With rev-vdW-DF2, we obtain for the band of the antisymmetric Si-H stretch of SiH3 bonded to O (2 modes per cell) at the reacting site after the step O-H* + SiH3(NSi2H6) → O-SiH3* + disilazane on hydroxylated α-Al2O3(0001), with 15.3 bridging OH per nm² (1.4 nm² cell) (remark: the product may have lower forms) a mean internuclear distance r of the bonds taking part in the stretch of 1.499 Å.
Calculations on trigonal Al3Pt2 [P-3m1] (0.2 atomic percent excess aluminum) with PBEsol + transition-state theory with r²SCAN vibrations (remark: the same calculation in r2SCAN missed its lab check on diffusion in compounds; a lower path may exist) yield an Ea of Pt net-transport diffusivity (not tracer) at 300 °C, ∥ c of 3.51 eV, a log10 of the mass-transport (non-tracer) diffusion coefficient of Pt along the c axis in cm²/s at 100 °C of -49.1, a log10 of the mass-transport (non-tracer) diffusion coefficient of Pt along the c axis in cm²/s at 300 °C of -32.5 and a log10 of the mass-transport (non-tracer) diffusion coefficient of Pt along the c axis in cm²/s at 400 °C of -27.9.
Calculations on the gas-phase dissociation BuPO3H2⁺ (rearranged) → CH3CH2CH2CH2P(O)OH + OH⁺ (parent molecule: butylphosphonic acid) with ωB97M-V//ωB97X-D3(BJ) (remark: not checked against measurements) yield a dissociation energy at 0 K of 9.56 eV.
Calculations on the etch step (*Si)2(*SiH)SiF + HCl(g) → (*Si)2SiClF + *SiH2 (HCl breaking the Si-Si dimer bond) on H-terminated Si(100)-(2×1), one H per dimer atom (surface area of 1.18 nm² per cell) with ωB97M-V//r²SCAN+rVV10 (remark: not checked against measurements) yield an adsorption energy before reaction (negative if bound) of -0.24 eV and a reaction energy relative to the separated reactants of -1.22 eV.
Calculations on hydroxylated monoclinic HfO2(-111) (2.3 terminal OH and 2.3 bridging OH per nm²) with adsorbed SiBr4 (non-dissociative adsorption, θ = 0.76 nm⁻²) with HSE06-D3//r²SCAN+rVV10 (remark: not checked against measurements; partly dissociated, with a bond stretched by over 18%; distant slab atoms move, so it may depend on the cell's size; at best metastable, as a reacted form is lower in r2SCAN+rVV10) yield an adsorption energy, defined as E(adsorbate/surface) − E(surface) − E(free adsorbate) of -2.07 eV.
With r²SCAN-D4/SMD//B3LYP-D4 with no outer waters, we obtain for [Fe(C3H2O4)(H2O)4]⁺(aq) + C3H2O4²⁻(aq) ⇌ [Fe(C3H2O4)2(H2O)2]⁻(aq) + 2 H2O (ligand, in any protonation state: malonate) (remark: the same calculation in ωB97M-V/SMD missed its lab check; the method's mean absolute error on like measurements is 8.8 log units) a log K for binding at 25 °C of 19.9.
With HSE06 on r²SCAN+rVV10 geometries, we obtain for orthorhombic antipolar ZrO2 (space group No. 61, Pbca) containing germanium on 6.25% of its cation sites (εxx = εyy = 0% referred to the polar phase's (001) plane, this phase's own lowest-energy orientation, one SQS realization, Zr30Ge2O64) (remark: not checked against measurements) a film energy relative to the polar orthorhombic phase (Pca2_1) film of 36.5 meV per formula unit.
Calculations on a Ga vacancy paired with a P vacancy (V_Ga–V_P) in GaP (gallium phosphide) (charge +2, spin 1, about Cs symmetry, nucleus: P with 4 Ga at 2.36 to 2.37 Å, 7.63 Å from the atom with the most spin, mean of 2 alike) with DD-PBE0 on HSE06 geometries (remark: the isotropic part lacks core polarization) yield an isotropic ³¹P hyperfine coupling constant of 13.1 MHz and an anisotropic part of the ³¹P hyperfine tensor, (A∥ − a_iso)/2 of 6.88 MHz.
With RPBE on rescaled PBEsol geometries, we obtain for the close-packed A-type ledge, whose riser is a square microfacet, on the (111) face (nitrogen termination) of cubic TiN (titanium nitride) [Fm-3m] (single-height unreconstructed steps separated by 12.0 Å terraces on (223), edge termination ranked second in stability by PBEsol at the centre of the chemical potential window, lowest coordination number 3 on Ti, 1.3 N atoms missing per period with respect to bulk and terraces) (remark: the same calculation in r2SCAN+rVV10 missed its lab check; a single point with large forces left, so relaxing it would change the energy; the unreconstructed terrace may be unstable against steps) a ledge energy per edge period with μ at the mean of its pure-element bounds of -702 meV, a step line energy at the midpoint of the chemical potential range bounded by the pure elements of -232.0 meV/Å, a step formation energy per period in the Ti-rich limit (μ_Ti of pure Ti) of -2748 meV and a step formation energy per period in the N-rich limit (μ_N of pure N) of 1344 meV.
With rev-vdW-DF2, we obtain for the reaction CoO(iPr-amd)* → CoO* + iPr-amd* on Co(0001) (iPr-amd: N,N'-diisopropylacetamidinate) (remark: this method missed its lab check) a barrier height from the adsorbed reactant to the transition state of 0.93 eV.
Calculations on interstitial H near the interface of amorphous Al2O3 on amorphous In3GaZn2O8 (6.8 Å into the amorphous In3GaZn2O8 from interface 2, bonded to 1 O at charge +1, bonded to 1 In + 1 Zn at charge -1) with HISS (remark: one site in one model; one charge is only metastable; the same calculation in HSE06 missed its lab check) yield an ε(+1/-1) − E_VBM, a-In3GaZn2O8 of 4.11 eV.
With DFT-LDA, we obtain for monoclinic (P21/c) ZrO2 with La on 3.12% of cation sites and F on 1.56% of anion sites (σ = 0, single SQS configuration, Zr31LaO63F) (remark: not checked against measurements) an average high-frequency dielectric constant ε∞ of 5.25.
With optB88-vdW//r²SCAN+rVV10, we obtain for the reaction RuO4 → RuO4* (between the inhibitors) at a full inhibitor layer of butanal (bound by butanal → C4H7O* + ½ H2; 3.8 per nm²) on bare Ru(0001) (1.57 nm² cell) (remark: not checked against measurements; the inhibitors move aside, over an unknown barrier; the top may be a constrained point on the way into the layer) an energy of the transition state with respect to the separated reactants of -0.47 eV.
With r²SCAN with semicore states, we obtain for a Zn atom (bonded to 5 O at 2.01 to 2.15 Å) (the higher in coupling of 2 such) in amorphous In-Zn oxide (In:Zn = 1:3) (defect-free, quenched sample 2) (remark: such values missed their lab check; a learned potential made the glass) a C_Q (e²qQ/h) of ⁶⁷Zn of 27.8 MHz.
With DFT (PBEsol), we obtain for wz-AlN with a cation-site Sc concentration of 33.3% ((0001) epitaxial film, biaxial strain of +3%, alloy modelled by one Al32Sc16N48 SQS, spatially uniform P reversal passing through hexagonal BN-like layers) (remark: not checked against measurements) a switching barrier Eb of 34.0 meV per formula unit and a reaction energy of polarization switching, E_final − E_initial, without dopant rearrangement of 1.2 meV per formula unit.
Calculations on a Pt atom occupying a Si lattice site (Pt_Si) in beta-silicon nitride (q = -3, S = 1/2, approximately C1 symmetry) with PBEsol on HSE06 geometries yield a total nitrogen spin population of 0.39 electrons, a total platinum spin population of 0.53 electrons and a total silicon spin population of 0.08 electrons.
Calculations on the gas-phase DI process e⁻ + Ta(OH)2 → 2e⁻ + Ta(OH)⁺ + OH with r²SCAN-D4//ωB97X-D3(BJ) (remark: not checked against measurements; a ground state's spin is unsure) yield a thermochemical onset at 0 K of 12.61 eV.
Calculations on a Sc atom occupying a Si lattice site (Sc_Si) in alpha-quartz silica [P3_221] (most favourable atomic arrangement for each defect charge) with HSEsol (remark: the supercell may bias an open shell's anisotropy; not checked against measurements) yield a lowest principal value of the force dipole tensor at defect charge q = 0 (positive when it dilates the crystal) of 1.0 eV, an intermediate eigenvalue of the elastic dipole tensor in charge state 0 (positive for lattice expansion) of 1.8 eV and a maximum eigenvalue of the elastic dipole tensor Pij for q = 0 (positive = expansive) of 9.7 eV.
With r2SCAN meta-GGA, we obtain for an O atom (bonded to 1 In and 2 Ga at 1.79 to 2.14 Å) in In-Ga-Zn oxide (amorphous, 2:3:1 metal atomic ratio) (quenched sample no. 2, free of defects) (remark: such values missed their lab check; a learned potential made the glass) a C_Q (e²qQ/h) of ¹⁷O of 5.55 MHz and a η (EFG) of 0.05.
With ωB97M-V//ωB97X-D3(BJ), we obtain for dissociative electron attachment to gas-phase SiF4 yielding F⁻ and SiF3 (remark: not checked against measurements) a thermochemical onset at 0 K of 3.68 eV.
Calculations on B solute at the Σ3 (111)[1-10] STGB in fcc Ir (areal solute density 1/0.77 nm⁻²) with RPBE (remark: only its sign in r2SCAN was checked against measurements) yield a change in Griffith work of interfacial separation per solute atom (Rice-Wang, negative if embrittling), solute kept at the site where cleavage finds it of -0.47 eV.
Calculations on monoclinic (P21/c) HfO2 with Al on 12.5% of the cation sites and compensating vacancies on 3.12% of the O sites, with the dopants filling adjacent cation planes in turn, normal to the polar phase's a axis (unstrained Hf28Al4O62 supercell) with r²SCAN+rVV10 yield a Bader charge of Al (average) of 2.59 e, a Bader charge of Hf (average) of 2.72 e and a Bader charge of O (average) of -1.40 e.
Calculations on a substitutional nitrogen impurity (N_O) in low-density (4.75 g cm⁻³) amorphous InGaZnO4 (q = 0, bond distances in Å: N-Ga 1.89, N-Ga 1.91, N-In 2.20) with r2SCAN meta-GGA (remark: a learned potential made the glass) yield a q_Bader of that N of -1.18 e.
Calculations on an isolated pair of neutral F and Zr atoms (lowest electronic state found, head-on collision, by centre-of-mass energy) with scalar-relativistic Hartree-Fock (remark: not checked against measurements) yield an apsis of the collision at 1000 eV of 0.4502 Å and an apsis of the collision at 3000 eV of 0.294 Å.